DFT results

## elementary step cyclo[C(CH2CH3)CH2CH2CH2CH2]* → cyclo[C(CH2CH3)CH2CH2CH2CH]* + H* on the Ir(100) surface
harmonic transition-state theory on optB88-vdW//rev-vdW-DF2 results
remark: the same calculation in rev-vdW-DF2 missed its lab check on barriers
decadic logarithm of the forward rate coefficient in s⁻¹ at 200 °C: 10.7
decadic logarithm of the forward rate coefficient in s⁻¹ at 300 °C: 11.1
decadic logarithm of the forward rate coefficient in s⁻¹ at 400 °C: 11.4
300 °C reverse rate constant per site at unit coverages, log10(k/s⁻¹): 4.4

## surface step SiHCl3* → SiCl3* + H* on the Si-terminated (011) facet of MnP-structured RhSi (axis convention b < a < c) at 12.6 Si/nm² precoverage, lateral cell area: 1.58 nm²
harmonic transition-state theory on RPBE//rev-vdW-DF2 results
remark: the search may have missed a lower arrangement of the layer; may be too fast, as any rise to the separated fragments isn't counted; the reactant is unbound in this method, so this means little
decadic logarithm of the forward rate coefficient in s⁻¹ at 200 °C: 7.3
decadic logarithm of the forward rate coefficient in s⁻¹ at 300 °C: 8.1
decadic logarithm of the forward rate coefficient in s⁻¹ at 400 °C: 8.7

## reaction Ru(Cp)* + H* → Ru* + CpH* on Ru(10-15)
harmonic transition-state theory on rev-vdW-DF2 results
remark: this method missed its lab check on barriers; an adsorbate's ring lies on the surface, and has nearly left its metal; the saddle is only one stage's, and another may be higher; the barrier may be far too high, as the path may not begin at the reactant's lowest pose; DFT didn't follow the whole path
base-10 logarithm of the per-site forward rate constant in s⁻¹ at 200 °C and unit coverages: -3.9
base-10 logarithm of the per-site forward rate constant in s⁻¹ at 300 °C and unit coverages: -1.0
base-10 logarithm of the per-site forward rate constant in s⁻¹ at 400 °C and unit coverages: 1.1

## reaction Mo(PhMe)2* → Mo(cyclo[C(CH2)CHCHCHCHCH])(PhMe)* + H* on Mo(110) precovered with 1.1 PhMe per nm², lateral cell area: 1.75 nm²
harmonic transition-state theory on RPBE//rev-vdW-DF2 results
remark: the barrier may be far too high, as the path may not begin at the reactant's lowest pose; may be too fast, as any rise to the separated fragments isn't counted; the reactant is unbound in this method, so this means little
decadic logarithm of the forward rate coefficient in s⁻¹ at 200 °C: 8.5
decadic logarithm of the forward rate coefficient in s⁻¹ at 300 °C: 9.3
decadic logarithm of the forward rate coefficient in s⁻¹ at 400 °C: 9.9

## H elimination from adsorbed cyclo[C(CHCH2)CCHCHCH] to adsorbed cyclo[C(CHCH2)CCCHCH] plus adsorbed H on the Al-terminated NiAl(100) surface
harmonic transition-state theory on rev-vdW-DF2 results
remark: this method missed its lab check on barriers
decadic logarithm of the forward rate coefficient in s⁻¹ at 200 °C: 1.4
decadic logarithm of the forward rate coefficient in s⁻¹ at 300 °C: 3.5
decadic logarithm of the forward rate coefficient in s⁻¹ at 400 °C: 5.0
300 °C reverse rate constant per site at unit coverages, log10(k/s⁻¹): 1.8

## dissociation of SiIN(C(CH3)(NCH3))(CH3)* into SiN(C(CH3)(NCH3))(CH3)* and I* on Co/Si-terminated CoSi2(110)
harmonic transition-state theory on RPBE//rev-vdW-DF2 results
remark: the barrier may be too low, as DFT didn't follow the whole path
decadic logarithm of the forward rate coefficient in s⁻¹ at 200 °C: 7.0
decadic logarithm of the forward rate coefficient in s⁻¹ at 300 °C: 7.9
decadic logarithm of the forward rate coefficient in s⁻¹ at 400 °C: 8.6
300 °C reverse rate constant per site at unit coverages, log10(k/s⁻¹): -2.9

## the reaction RhH(PF3)4* → RhH(PF3)3* + PF3* on Rh(111) precovered with 1.9 PF3 per nm², 1.57 nm² cell
harmonic transition-state theory on r²SCAN+rVV10//rev-vdW-DF2 results
remark: the same calculation in rev-vdW-DF2 missed its lab check on clean surfaces' barriers; the slab's lower magnetic state isn't used; may be too fast, as any rise to the separated fragments isn't counted
decadic logarithm of the forward rate coefficient in s⁻¹ at 200 °C: 12.0
decadic logarithm of the forward rate coefficient in s⁻¹ at 300 °C: 12.1
decadic logarithm of the forward rate coefficient in s⁻¹ at 400 °C: 12.1
log10 of the probability of reaction per impinging gas molecule at 300 °C, provided the layer does not block it: 0.0

## reaction Mo((CH3)3CN)2(N(CH3)2)2(NH3)* → Mo((CH3)3CN)2(N(CH3)2)2(NH2)* + H* on Mo/N-terminated β-Mo2N(001)
harmonic transition-state theory on RPBE//rev-vdW-DF2 results
remark: the program warned about an electronic state; a much lower path may exist
decadic logarithm of the forward rate coefficient in s⁻¹ at 200 °C: -3.4
decadic logarithm of the forward rate coefficient in s⁻¹ at 300 °C: -0.3
decadic logarithm of the forward rate coefficient in s⁻¹ at 400 °C: 1.9

## CO2* scission to CO* + O* on Si-terminated Mo3Si (110) precovered by 3.0 CO nm⁻², lateral cell area: 1.35 nm²
harmonic transition-state theory on optB88-vdW//rev-vdW-DF2 results
remark: the same calculation in rev-vdW-DF2 missed its lab check on clean surfaces' barriers
decadic logarithm of the forward rate coefficient in s⁻¹ at 200 °C: 9.5
decadic logarithm of the forward rate coefficient in s⁻¹ at 300 °C: 10.3
decadic logarithm of the forward rate coefficient in s⁻¹ at 400 °C: 10.9
300 °C reverse rate constant per site at unit coverages, log10(k/s⁻¹): -1.1

## the reaction ZrCpCl2* → ZrCl2* + (Cp)* on Al-terminated D023-ZrAl3(110)
harmonic transition-state theory on r²SCAN+rVV10//rev-vdW-DF2 results
remark: the same calculation in rev-vdW-DF2 missed its lab check on barriers; only an estimate, as no saddle converged
decadic logarithm of the forward rate coefficient in s⁻¹ at 200 °C: -5.1
decadic logarithm of the forward rate coefficient in s⁻¹ at 300 °C: -1.7
decadic logarithm of the forward rate coefficient in s⁻¹ at 400 °C: 0.6
300 °C reverse rate constant per site at unit coverages, log10(k/s⁻¹): 4.6

## reaction Cu(dmap)2* → Cu(CH3N(CH3)CH2CH(CH2)O)(dmap)* + H* on Al-terminated θ-CuAl2(001) precovered with 16.4 H per nm², 1.83 nm² cell, dmap: 1-dimethylamino-2-propoxide
harmonic transition-state theory on rev-vdW-DF2 results
remark: this method missed its lab check on clean surfaces' barriers; the surface itself rearranges; a bond is so stretched that an adsorbate may be little more than its pieces; the layer rearranges into a higher form than its reference, and a lower one may exist; an adsorbed state may be short-lived; it may split as it lands; the barrier may be far too high, as the path may not begin at the reactant's lowest pose; may include a further rebuilding of the surface; may be too fast, as any rise to the separated fragments isn't counted
decadic logarithm of the forward rate coefficient in s⁻¹ at 200 °C: -20.8
decadic logarithm of the forward rate coefficient in s⁻¹ at 300 °C: -14.7
decadic logarithm of the forward rate coefficient in s⁻¹ at 400 °C: -10.5

## reaction Hf(CH3O)(MeCp)(CH3)* → Hf(MeCp)(CH3)* + CH3O* on Si-terminated HfSi(210) (axes b < c < a)
harmonic transition-state theory on optB88-vdW//rev-vdW-DF2 results
remark: the same calculation in rev-vdW-DF2 missed its lab check on barriers
decadic logarithm of the forward rate coefficient in s⁻¹ at 200 °C: -1.1
decadic logarithm of the forward rate coefficient in s⁻¹ at 300 °C: 1.3
decadic logarithm of the forward rate coefficient in s⁻¹ at 400 °C: 3.0
300 °C reverse rate constant per site at unit coverages, log10(k/s⁻¹): 5.7

## the reaction Ta((CH3)3CN)(N(CH3)2)2* → Ta((CH3)3CN)(N(CH3)2)* + N(CH3)2* on N-terminated ε-TaN(10-11)
harmonic transition-state theory on rev-vdW-DF2 results
remark: this method missed its lab check on barriers
decadic logarithm of the forward rate coefficient in s⁻¹ at 200 °C: 3.3
decadic logarithm of the forward rate coefficient in s⁻¹ at 300 °C: 5.1
decadic logarithm of the forward rate coefficient in s⁻¹ at 400 °C: 6.4
300 °C reverse rate constant per site at unit coverages, log10(k/s⁻¹): 4.1

## decomposition of adsorbed Ru(cyclo[CCHCHCHCHCH]) to an adsorbed ruthenium atom and adsorbed cyclo[CCHCHCHCHCH] on the RuAl(110) surface terminated by both aluminum and ruthenium
harmonic transition-state theory on RPBE//rev-vdW-DF2 results
remark: an adsorbate's ring lies on the surface, and has nearly left its metal; the saddle has no imaginary mode on a rigid slab
decadic logarithm of the forward rate coefficient in s⁻¹ at 200 °C: -2.8
decadic logarithm of the forward rate coefficient in s⁻¹ at 300 °C: -0.1
decadic logarithm of the forward rate coefficient in s⁻¹ at 400 °C: 1.8

## Hf(NH2)(HF)F* → Hf(NH2)F* + HF* on Hf/N-terminated HfN(100)
harmonic transition-state theory on optB88-vdW//rev-vdW-DF2 results
remark: the same calculation in rev-vdW-DF2 missed its lab check on barriers; freeing the products takes more than this barrier; a reactant or product has no intact minimum
decadic logarithm of the forward rate coefficient in s⁻¹ at 200 °C: 10.2
decadic logarithm of the forward rate coefficient in s⁻¹ at 300 °C: 10.6
decadic logarithm of the forward rate coefficient in s⁻¹ at 400 °C: 11.0

## H elimination from adsorbed cyclo[C(CHCH2)CHCHCHCH] to adsorbed cyclo[C(CHCH)CHCHCHCH] plus adsorbed H on the Al-terminated Ni2Al3(10-11) surface
harmonic transition-state theory on RPBE//rev-vdW-DF2 results
decadic logarithm of the forward rate coefficient in s⁻¹ at 200 °C: -4.8
decadic logarithm of the forward rate coefficient in s⁻¹ at 300 °C: -1.6
decadic logarithm of the forward rate coefficient in s⁻¹ at 400 °C: 0.6
300 °C reverse rate constant per site at unit coverages, log10(k/s⁻¹): 0.8

## the reaction HCl* → Cl* + H* on Si-terminated IrSi(011) (axes b < a < c) precovered with 5.1 OH per nm², 1.57 nm² cell
harmonic transition-state theory on rev-vdW-DF2 results
remark: this method missed its lab check on clean surfaces' barriers
decadic logarithm of the forward rate coefficient in s⁻¹ at 200 °C: 11.6
decadic logarithm of the forward rate coefficient in s⁻¹ at 300 °C: 11.7
decadic logarithm of the forward rate coefficient in s⁻¹ at 400 °C: 11.8
300 °C reverse rate constant per site at unit coverages, log10(k/s⁻¹): 6.4

## CF2O(ads) → CF2(ads) + O(ads) on the Pt(111) surface
harmonic transition-state theory on r²SCAN+rVV10//rev-vdW-DF2 results
remark: the same calculation in rev-vdW-DF2 missed its lab check on barriers
decadic logarithm of the forward rate coefficient in s⁻¹ at 200 °C: -1.8
decadic logarithm of the forward rate coefficient in s⁻¹ at 300 °C: 0.4
decadic logarithm of the forward rate coefficient in s⁻¹ at 400 °C: 2.0
300 °C reverse rate constant per site at unit coverages, log10(k/s⁻¹): 3.6
log10 of the reaction probability per gas-surface collision at 300 °C: -12.0

## the reaction SiHCH3* → SiCH3* + H* on Sc/Si-terminated ScSi(010) (axes c < a < b)
harmonic transition-state theory on rev-vdW-DF2 results
remark: this method missed its lab check on barriers
decadic logarithm of the forward rate coefficient in s⁻¹ at 200 °C: 8.7
decadic logarithm of the forward rate coefficient in s⁻¹ at 300 °C: 9.4
decadic logarithm of the forward rate coefficient in s⁻¹ at 400 °C: 9.9
300 °C reverse rate constant per site at unit coverages, log10(k/s⁻¹): 8.0

## reaction Ti(N(CH3)2)3(Cp)* → Ti(CH3NCH2)(N(CH3)2)2(Cp)* + H* on Si-terminated C54-TiSi2(111) precovered with 8.8 Cl per nm², lateral cell area: 1.82 nm²
harmonic transition-state theory on rev-vdW-DF2 results
remark: this method missed its lab check on clean surfaces' barriers; the surface itself rearranges; the layer rearranges into a lower form than its reference; an adsorbed state may be short-lived; counts from the reactant's rearranged layer; may include a further rebuilding of the surface; only an estimate, as no saddle converged; may be too fast, as any rise to the separated fragments isn't counted
decadic logarithm of the forward rate coefficient in s⁻¹ at 200 °C: 8.9
decadic logarithm of the forward rate coefficient in s⁻¹ at 300 °C: 9.4
decadic logarithm of the forward rate coefficient in s⁻¹ at 400 °C: 9.8

## Al(CH3)2Cl(ads) → Al(CH3)2(ads) + Cl(ads) on Al-terminated Al3Ta(110), CH3O-precovered at 8.6 nm⁻², lateral cell area: 1.4 nm²
harmonic transition-state theory on optB88-vdW//rev-vdW-DF2 results
remark: the same calculation in rev-vdW-DF2 missed its lab check on clean surfaces' barriers; an adsorbed state may be short-lived; the layer has a lower arrangement that the search missed; the saddle has no imaginary mode on a rigid slab; the surface itself rearranges; the layer rearranges into a higher form than its reference, and a lower one may exist; may be too fast, as any rise to the separated fragments isn't counted
decadic logarithm of the forward rate coefficient in s⁻¹ at 200 °C: -12.2
decadic logarithm of the forward rate coefficient in s⁻¹ at 300 °C: -8.4
decadic logarithm of the forward rate coefficient in s⁻¹ at 400 °C: -5.8

## decomposition of CH3CCH3* into CH3CCH2* and H* over the Mo/Si-terminated (110) facet of MoSi2 in its tetragonal phase
harmonic transition-state theory on r²SCAN+rVV10//rev-vdW-DF2 results
remark: the same calculation in rev-vdW-DF2 missed its lab check on barriers
decadic logarithm of the forward rate coefficient in s⁻¹ at 200 °C: 5.4
decadic logarithm of the forward rate coefficient in s⁻¹ at 300 °C: 6.7
decadic logarithm of the forward rate coefficient in s⁻¹ at 400 °C: 7.6
300 °C reverse rate constant per site at unit coverages, log10(k/s⁻¹): 5.9

## CH3CH(CH3)NCHCHNC(CH3)CH3(ads) → CH3CH(CH3)NCHCNC(CH3)CH3(ads) + H(ads) on the Ni(111) surface
harmonic transition-state theory on optB88-vdW//rev-vdW-DF2 results
remark: the same calculation in rev-vdW-DF2 missed its lab check on barriers
decadic logarithm of the forward rate coefficient in s⁻¹ at 200 °C: 9.4
decadic logarithm of the forward rate coefficient in s⁻¹ at 300 °C: 10.1
decadic logarithm of the forward rate coefficient in s⁻¹ at 400 °C: 10.6
300 °C reverse rate constant per site at unit coverages, log10(k/s⁻¹): 7.5

## reaction Cu(CH3)* + H* → Cu* + CH4* on Al/Cu-terminated η2-CuAl(001) (axes b < c < a)
harmonic transition-state theory on RPBE//rev-vdW-DF2 results
remark: a lower minimum lies just before the saddle
base-10 logarithm of the per-site forward rate constant in s⁻¹ at 200 °C and unit coverages: 2.7
base-10 logarithm of the per-site forward rate constant in s⁻¹ at 300 °C and unit coverages: 4.7
base-10 logarithm of the per-site forward rate constant in s⁻¹ at 400 °C and unit coverages: 6.0

## surface SiH3CH3 splitting into CH3 and SiH3, all adsorbed, on Co/Si-terminated CoSi(100) precovered with 8.5 Cl per nm², lateral cell area: 1.17 nm²
harmonic transition-state theory on r²SCAN+rVV10//rev-vdW-DF2 results
remark: the same calculation in rev-vdW-DF2 missed its lab check on clean surfaces' barriers; the surface itself rearranges; the saddle has no imaginary mode on a rigid slab; the layer rearranges into a higher form than its reference, and a lower one may exist; the slab's lower magnetic state isn't used
decadic logarithm of the forward rate coefficient in s⁻¹ at 200 °C: -18.7
decadic logarithm of the forward rate coefficient in s⁻¹ at 300 °C: -13.9
decadic logarithm of the forward rate coefficient in s⁻¹ at 400 °C: -10.5
300 °C reverse rate constant per site at unit coverages, log10(k/s⁻¹): 0.6